Computed values

C4H9PO4Se (Pc), at 2 GPa | r2SCAN+rVV10 | theoretical energy gap 3.70 eV
monoclinic AlAsSe (P2_1/m, No. 11) | DFT (LDA) | theoretical energy gap 0.74 eV